First-principles data

a-HfO2 (6.7 OH/nm²), HfCl4 adsorbed on a full inhibitor layer of hexanethiol (bound by HexSH + OH* → C6H13S* + H2O; 4.2 per nm²), 1.19 nm² cell by r²SCAN+rVV10 (remark: not checked against measurements; includes a rearrangement of the surface; one patch of a glass that a learned potential made; the adsorbed precursor has a lower state, perhaps behind a barrier) → adsorption energy of the intact molecule, negative when bound -0.76 eV
model Ru native oxide: disordered RuO2 overlayer on Ru(0001), 3.8 OH per nm², HfCl4 adsorbed on a full inhibitor layer of (dimethylamino)trimethylsilane (bound by SiMe3(NMe2) + H* → SiC3H9* + C2H7N; 2.5 per nm²), 1.57 nm² cell by r²SCAN+rVV10 (remark: not checked against measurements; one patch of a glass that a learned potential made) → adsorption energy of the intact molecule, negative when bound -0.45 eV
SiOCH model surface of methylated a-SiO2 (2.8 Si-CH3/nm², 1.4 OH/nm²), pyrrole adsorbed, 1.45 nm² cell by r²SCAN+rVV10 (remark: not checked against measurements; one patch of a glass that a learned potential made; the slab may have a lower form) → adsorption energy of the intact molecule, negative when bound -0.69 eV
Mo(110) surface covered by half a monolayer of oxygen on triply coordinated sites in a (2×1) pattern, (dimethylamino)trimethylsilane adsorbed, 1.12 nm² cell by RPBE//r²SCAN+rVV10 (remark: not checked against measurements) → adsorption energy of the intact molecule, negative when bound 0.86 eV
bare ruthenium(0001), tetraisopropoxohafnium adsorbed on a full inhibitor layer of aniline (bound by aniline → C6H6N* + ½ H2; 1.9 per nm²), less one molecule per cell,, 1.57 nm² cell by r²SCAN+rVV10 (remark: not checked against measurements) → adsorption energy of the intact molecule, negative when bound -2.79 eV
amorphous Si3N4 with 4.3×10¹⁴ cm⁻² NH2 and 4.3×10¹⁴ cm⁻² NH, (cyclopentadienyl)tris(dimethylamido)hafnium adsorbed on a full inhibitor layer of trichloro(propyl)silane (bound by Si(nPr)Cl3 + H* → SiC3H7Cl2* + HCl; 2.6 per nm²), less one molecule per cell,, 1.16 nm² cell by rev-vdW-DF2//r²SCAN+rVV10 (remark: not checked against measurements; one patch of a glass that a learned potential made; the slab has a lower form) → adsorption energy of the intact molecule, negative when bound -0.67 eV
a-Ta2O5 (4.7 OH/nm²), Mo(CO)6 adsorbed, 1.27 nm² cell by optB88-vdW//r²SCAN+rVV10 (remark: not checked against measurements; one patch of a glass that a learned potential made; the slab has a lower form) → adsorption energy of the intact molecule, negative when bound -0.91 eV
bare W(110), methoxo(methyl)bis(methylcyclopentadienyl)hafnium adsorbed on a full inhibitor layer of butylphosphonic acid (bound by BuPO3H2 → PC4H10O3* + ½ H2; 5.4 per nm²), 1.48 nm² cell by optB88-vdW//r²SCAN+rVV10 (remark: not checked against measurements) → adsorption energy of the intact molecule, negative when bound -0.82 eV
dimerized Si(100)-(2×1) surface saturated with one Cl atom per dimer atom, GeCl4 adsorbed, 1.18 nm² cell by ωB97M-V//r²SCAN+rVV10 (remark: not checked against measurements) → adsorption energy of the intact molecule, negative when bound -0.34 eV
bare copper(111), RuO4 adsorbed on a full inhibitor layer of (dimethylamino)dimethyl(octyl)silane (bound by SiMe2(nOct)(NMe2) → SiC12H28N* + ½ H2; 1.3 per nm²), less one molecule per cell,, 1.48 nm² cell by rev-vdW-DF2//r²SCAN+rVV10 (remark: not checked against measurements) → adsorption energy of the intact molecule, negative when bound -2.89 eV
Cu2O(100) with 5.6 bridging OH/nm² (model of native copper oxide), MoF6 adsorbed, 1.43 nm² cell by r²SCAN+rVV10 (remark: not checked against measurements; a structure isn't fully relaxed; an electron probably moves on adsorption; the adsorbed molecule is an ion) → adsorption energy of the intact molecule, negative when bound -1.92 eV
bare Pt(111), MoO2Cl2 adsorbed on a full inhibitor layer of ethanol (bound by EtOH → C2H5O* + ½ H2; 4.2 per nm²), less one molecule per cell,, 1.67 nm² cell by r²SCAN+rVV10 (remark: not checked against measurements) → adsorption energy of the intact molecule, negative when bound -1.12 eV
TiN(100) (clean surface), bis(cyclopentadienyl)dihydridomolybdenum adsorbed on a full inhibitor layer of butanethiol (bound by BuSH → C4H9S* + ½ H2; 5.6 per nm²), less one molecule per cell,, 1.78 nm² cell by rev-vdW-DF2//r²SCAN+rVV10 (remark: not checked against measurements; the reference layer relaxed to a lower form) → adsorption energy of the intact molecule, negative when bound -0.45 eV
bare iridium(111), MoCl5 adsorbed, 1.02 nm² cell by optB88-vdW//r²SCAN+rVV10 (remark: not checked against measurements) → adsorption energy of the intact molecule, negative when bound -3.37 eV
model native oxide of W: a-WO3, 4.1 OH nm⁻², H2 adsorbed, 1.46 nm² cell by HSE06-D3(BJ)//r²SCAN+rVV10 (remark: not checked against measurements; one patch of a glass that a learned potential made) → adsorption energy of the intact molecule, negative when bound -0.12 eV
a-Al2O3 (7.2 OH/nm²), tricarbonyl(trimethylenemethane)ruthenium adsorbed, 1.11 nm² cell by HSE06-D3(BJ)//r²SCAN+rVV10 (remark: not checked against measurements; one patch of a glass that a learned potential made; the slab has a lower form) → adsorption energy of the intact molecule, negative when bound -0.84 eV
NH2/OH/NH-terminated amorphous Si2N2O (1.7, 3.4 and 3.4 groups/nm², respectively), AsH3 adsorbed, 1.18 nm² cell by optB88-vdW//r²SCAN+rVV10 (remark: not checked against measurements; one patch of a glass that a learned potential made; the slab has a lower form) → adsorption energy of the intact molecule, negative when bound -0.35 eV
bare C54 TiSi2(001) surface, MoO2Cl2 adsorbed, 1.57 nm² cell by RPBE//r²SCAN+rVV10 (remark: not checked against measurements; the slab has a lower form) → adsorption energy of the intact molecule, negative when bound -3.48 eV